## SnPbAs2 in R3m, no. 160
PET-OMAD-S+D3(BJ) (machine-learned potential) results
C11: 51.78 GPa
C12: 12.82 GPa
C13: 2.53 GPa
C33: 41.00 GPa
C44: -14.84 GPa

## TiCo2Bi in Fm-3m
PBE results
remark: doubtful: the cell is unstable against strain in DFT
C11: 42.79 GPa
C12: 162.8 GPa
C44: 14.38 GPa

## ScYTi2O6 in P3m1, no. 156
MACE-MPA-0 (machine-learned potential) results
C11: 214.3 GPa
C12: 185.5 GPa
C13: 131.0 GPa
C33: 224.7 GPa
C44: 86.92 GPa

## AlCu in Pm-3m, no. 221
PBEsol results
remark: doubtful: the cell is unstable against strain in DFT
C11: 115.0 GPa
C12: 135.6 GPa
C44: 52.97 GPa

## AlAuCdS4 in R3m, no. 160
MACE-MPA-0 (machine-learned potential) results
remark: doubtful: it relaxed to a cell whose proportions differ from the given one's by over 8%
C11: 97.94 GPa
C12: 66.95 GPa
C13: 52.61 GPa
C33: 74.14 GPa
C44: 8.01 GPa

## Ag2Pt in Fm-3m, no. 225
EAM (force field) results
C11: 55.82 GPa
C12: 89.45 GPa
C44: -41.68 GPa

## HfSnZr2O8 in I-42m, no. 121
r2SCAN results
remark: doubtful: the cell is unstable against strain in DFT
C11: 441.8 GPa
C12: 139.7 GPa
C13: 89.00 GPa
C33: 306.6 GPa
C44: 31.88 GPa

## InLiK2Cl6 in P4/mmm, no. 123
PET-OMat-S (machine-learned potential) results
C11: 52.75 GPa
C12: 12.10 GPa
C13: 8.82 GPa
C33: 19.58 GPa
C44: 0.27 GPa

## Pd3Ge in Fm-3m, no. 225, at 15 GPa
MACE-MPA-0 (machine-learned potential) results
C11: 220.0 GPa
C12: 269.9 GPa
C44: 44.74 GPa

## SnZnO2 in R3m
MACE-MPA-0 (machine-learned potential) results
C11: 104.9 GPa
C12: 58.93 GPa
C13: -3.79 GPa
C33: 8.28 GPa
C44: -6.09 GPa

## ScNaTe2 in I4/mcm, no. 140
PBEsol results
remark: doubtful: the cell is unstable against strain in DFT
C11: 19.66 GPa
C12: 25.57 GPa
C13: 9.42 GPa
C33: 77.79 GPa
C44: -7.01 GPa

## Pt3LaB in Pm-3m, no. 221, at 4 GPa
PET-OMat-S (machine-learned potential) results
C11: 255.9 GPa
C12: 138.1 GPa
C44: -17.52 GPa